| crystal | space group | theory | result |
|---|---|---|---|
| monoclinic Pd7Bi3 | No. 12 | r2SCAN meta-GGA | number of electrons in occupied 4d states per Pd atom 9.4; EF-referenced center of mass of the occupied Pd 4d partial DOS -2.71 eV; number of electrons in occupied 6s states per Bi atom 1.8; EF-referenced center of mass of the occupied Bi 6s partial DOS -11.17 eV; number of electrons in occupied 6p states per Bi atom 3.0; EF-referenced center of mass of the occupied Bi 6p partial DOS -4.15 eV |
| hexagonal BaIn3 | No. 194 | r2SCAN meta-GGA | number of electrons in occupied 5p states per Ba atom 5.9; EF-referenced center of mass of the occupied Ba 5p partial DOS -13.70 eV; number of electrons in occupied 5s states per In atom 1.3; EF-referenced center of mass of the occupied In 5s partial DOS -4.71 eV; number of electrons in occupied 5p states per In atom 2.1; EF-referenced center of mass of the occupied In 5p partial DOS -2.32 eV |
| C9H16N2O7S | P21 | r2SCAN+rVV10 | number of electrons in occupied 2p states per N atom 3.6; barycentre of the filled part of the N 2p band referenced to the valence band edge Ev -6.39 eV; number of electrons in occupied 3p states per S atom 1.4; barycentre of the filled part of the S 3p band referenced to the valence band edge Ev -6.33 eV |
| orthorhombic Lu2GaSbO7 | No. 74 | r2SCAN meta-GGA | number of electrons in occupied 2p states per O atom 5.0; barycentre of the filled part of the O 2p band referenced to the valence band edge Ev -2.80 eV |
| orthorhombic NaAu2Ga4 | No. 62 | r2SCAN meta-GGA | number of electrons in occupied 5d states per Au atom 9.5; EF-referenced center of mass of the occupied Au 5d partial DOS -5.36 eV; number of electrons in occupied 4s states per Ga atom 1.2; EF-referenced center of mass of the occupied Ga 4s partial DOS -6.39 eV; number of electrons in occupied 4p states per Ga atom 2.2; EF-referenced center of mass of the occupied Ga 4p partial DOS -3.79 eV |
| trigonal PdCuAl3 | No. 156 | r2SCAN meta-GGA | number of electrons in occupied 4d states per Pd atom 9.3; EF-referenced center of mass of the occupied Pd 4d partial DOS -4.85 eV; number of electrons in occupied 3d states per Cu atom 9.7; EF-referenced center of mass of the occupied Cu 3d partial DOS -4.32 eV; number of electrons in occupied 3p states per Al atom 2.3; EF-referenced center of mass of the occupied Al 3p partial DOS -4.09 eV |
| triclinic Ba7Rh2Ag2 | No. 2 | r2SCAN meta-GGA | number of electrons in occupied 5p states per Ba atom 6.0; EF-referenced center of mass of the occupied Ba 5p partial DOS -14.15 eV; number of electrons in occupied 4d states per Rh atom 9.1; EF-referenced center of mass of the occupied Rh 4d partial DOS -1.74 eV; number of electrons in occupied 4d states per Ag atom 9.9; EF-referenced center of mass of the occupied Ag 4d partial DOS -4.68 eV |
| tetragonal Sr2NiIr3Ga4 | No. 115 | r2SCAN meta-GGA | number of electrons in occupied 3d states per Ni atom 8.9; EF-referenced center of mass of the occupied Ni 3d partial DOS -1.67 eV; number of electrons in occupied 5d states per Ir atom 8.3; EF-referenced center of mass of the occupied Ir 5d partial DOS -2.48 eV; number of electrons in occupied 4s states per Ga atom 1.3; EF-referenced center of mass of the occupied Ga 4s partial DOS -6.87 eV |
| orthorhombic YPdGe | No. 44 | r2SCAN meta-GGA | number of electrons in occupied 4p states per Ge atom 3.1; EF-referenced center of mass of the occupied Ge 4p partial DOS -2.84 eV |
| orthorhombic Cs2KInCl5 | No. 36 | r2SCAN+rVV10 | number of electrons in occupied 5p states per In atom 1.1; number of electrons in occupied 3p states per Cl atom 5.6; EF-referenced center of mass of the occupied Cl 3p partial DOS -3.54 eV |
| orthorhombic K2AgCuCl4 | No. 74 | r2SCAN+rVV10 | number of electrons in occupied 3p states per Cl atom 5.7; barycentre of the filled part of the Cl 3p band referenced to the valence band edge Ev -3.48 eV |
| rock-salt HoTe | - | r2SCAN+rVV10 | number of electrons in occupied 5d states per Ho atom 2.3; number of electrons in occupied 5s states per Te atom 1.6; EF-referenced center of mass of the occupied Te 5s partial DOS -13.14 eV; number of electrons in occupied 5p states per Te atom 4.4; EF-referenced center of mass of the occupied Te 5p partial DOS -4.84 eV |
| Hf2TiNi2Pd2As4 | Pm | r2SCAN meta-GGA | number of electrons in occupied 4d states per Pd atom 9.2; EF-referenced center of mass of the occupied Pd 4d partial DOS -3.76 eV; number of electrons in occupied 4s states per As atom 1.5; EF-referenced center of mass of the occupied As 4s partial DOS -12.24 eV; number of electrons in occupied 4p states per As atom 3.8; EF-referenced center of mass of the occupied As 4p partial DOS -4.39 eV |
| monoclinic CaSnS3 | No. 14 | r2SCAN+rVV10 | number of electrons in occupied 5s states per Sn atom 1.2; barycentre of the filled part of the Sn 5s band referenced to the valence band edge Ev -8.25 eV; number of electrons in occupied 5p states per Sn atom 2.0; number of electrons in occupied 3p states per S atom 4.9; barycentre of the filled part of the S 3p band referenced to the valence band edge Ev -1.96 eV |
| tetragonal ScPd14Te | No. 123 | r2SCAN meta-GGA | number of electrons in occupied 5p states per Te atom 3.7; EF-referenced center of mass of the occupied Te 5p partial DOS -5.68 eV |
| Y3Mg9Rh2 | Immm | r2SCAN meta-GGA | number of electrons in occupied 4d states per Y atom 2.5; EF-referenced center of mass of the occupied Y 4d partial DOS -1.54 eV; number of electrons in occupied 4d states per Rh atom 8.8; EF-referenced center of mass of the occupied Rh 4d partial DOS -2.29 eV |